Computed values

t-phase HfO$_{2}$ (P42/nmc) with 6.25% Mg (cation-site basis) and 3.12% compensating O vacancies (O-site basis), in-plane lattice fixed to the polar phase's (111) plane at +2% biaxial strain, most stable orientation of this phase, one Hf$_{30}$Mg$_{2}$O$_{62}$ special quasirandom structure by HSE06 on r2SCAN+rVV10 geometries (remark: not checked against measurements; the tetragonal cell is distorted, and is tetragonal only on average) → shift of the highest occupied level from its position in the polar Pca2_1 film, using anion alignment -0.03 eV, conduction band minimum relative to that of the polar Pca21 film (aligned at the anions) 0.28 eV
tetragonal (P42/nmc) Hf0.5Zr0.5O2 with Sr on 3.12% of the cation sites and compensating vacancies on 1.56% of the O sites, clamped to the polar phase's (001) plane at -1% biaxial strain, in its own lowest orientation, one quasi-random Zr16Hf15SrO63 cell by HSE06 on r2SCAN+rVV10 geometries (remark: not checked against measurements) → shift of the highest occupied level from its position in the polar Pca2_1 film, using anion alignment -0.02 eV, conduction band minimum relative to that of the polar Pca21 film (aligned at the anions) 0.43 eV